First-principles data

Ga$_3$BSb$_4$ in P-4m2 by r2SCAN meta-GGA -> lowest Γ-point phonon frequency excluding acoustic modes (imaginary reported as negative) 49.45 cm-1
Sr4SnS5 in R-3m by HSE06 hybrid DFT -> heat of formation -1.9 eV atom⁻¹
LiB in P63/mmc by HSE06 hybrid DFT (remark: without LO-TO splitting) -> highest phonon wavenumber at q = 0 (without LO–TO splitting) 1403 cm-1
Al$_2$Ga$_2$N$_2$PAs in Fmm2 by DFT-LDA -> calculated band gap E$_g$ 0.0 eV
A-type Y2O3 in P-3m1, +1.6% biaxial strain in the (0001) plane by r2SCAN meta-GGA -> calculated band gap E$_g$ 4.6 eV; vs experiment: unstrained Y2O3 (Ia-3): band gap 5.7 eV
CsRbLi$_4$F$_6$ in Cmmm by r2SCAN meta-GGA -> lowest Γ-point phonon frequency excluding acoustic modes (imaginary reported as negative) 58.12 cm-1, average electronic part of the relative permittivity 2.193, orientationally averaged refractive index in the long-wavelength limit 1.481
AlYZn$_4$ in P6/mmm by DFT (PBEsol) -> lowest Γ-point phonon frequency excluding acoustic modes (imaginary reported as negative) 58.94 cm-1, ρ$_{ph}$(300 K) in the ab plane 16.00 micro-ohm cm, phonon-induced electrical resistivity in the c direction at room temperature 15.43 micro-ohm cm, total EPC strength λ 0.353, average distance an electron travels between collisions at room temperature 9.945 nm
AgSbSe$_2$S in Cmc2$_1$ by mBEEF -> average volume per atom 25 Å^3/atom
HfGa2 in Cmcm by DFT (PBEsol) (remark: without LO-TO splitting) -> highest phonon wavenumber at q = 0 (without LO–TO splitting) 228 cm-1
Ag2CoSnS4 in I-42m, -1.6% biaxial strain in the (100) plane by r2SCAN meta-GGA -> average volume per atom 22 Å^3/atom
SrSn$_2$Bi in P4/mmm by DFT (PBEsol) (remark: without LO-TO splitting) -> highest phonon wavenumber at q = 0 (without LO–TO splitting) 141 cm-1
Pb2Cd2S3Te in R3m by HSE06 hybrid DFT -> calculated band gap E$_g$ 1.2 eV
Ca3ZnO in Pm-3m by AM05 -> lowest Γ-point phonon frequency excluding acoustic modes (imaginary reported as negative) 103.0 cm-1
ordered Cd$_{0.25}$Hg$_{0.5}$Zn$_{0.25}$Te in P-4m2, -2% biaxial strain in the (110) plane by r2SCAN meta-GGA -> average volume per atom 33 Å^3/atom
NaAgF$_2$ in P2$_1$/m, +2% uniaxial strain along [100] by DFT-LDA -> calculated direct band gap 1.096 eV
In3Bi3S2Se2Te5 in Cm by PET-MAD-S 1.6+D3(BJ) (machine-learned potential) -> highest phonon frequency at q = 0 for the cell used in the calculation 262.0 cm-1
Pb$_2$SrS$_3$ in P-3m1 by DFT (PBEsol) -> heat of formation -1.1 eV atom⁻¹
Si$_3$Ge$_2$Sn in I-4m2, -3.6% uniaxial strain along [001] by PET-MAD-S 1.6 (machine-learned potential) -> average volume per atom 23 Å^3/atom
YAgSSe in P2$_1$ by r2SCAN meta-GGA -> calculated direct band gap 1.427 eV
InBi in P4/nmm, +0.75% shear strain between [100] and [001] by WC -> calculated band gap E$_g$ 0.0 eV
WTi$_4$C$_5$ in P-6m2 by HISS -> calculated band gap E$_g$ 0.0 eV
Cu2GeSe3 in P31m by vdW-DF2 -> density of electronic states g(E) within roughly 0.4 eV on either side of the Fermi level 0.642 states/eV per atom, ΔE (vs. Imm2 phase) 55.14 meV per atom
Sn$_2$O$_3$ in C2/m, +2% biaxial strain in the (001) plane by M08-HX -> calculated direct band gap 5.439 eV
La$_2$Ag$_3$AuSi$_4$ in C222 by DFT (PBEsol) -> density of electronic states g(E) within roughly 0.2 eV on either side of the Fermi level 0.250 states/eV per atom